Formula  System  Theory  Remark  A_iso(²⁵Mg) [MHz]  Axial component b of the ²⁵Mg hyperfine tensor (A_∥ = A_iso + 2b) [MHz]
MgO  N_O-N_O complex, charge +2, spin 1, about D2h symmetry, nucleus: Mg with 5 O at 2.03 to 2.11 Å and 1 N at 2.34 Å, 2.34 Å from the atom with the most spin, mean of 4 alike  PBEsol on HSE06 geometries  the isotropic part lacks core polarization  -3.18  -0.54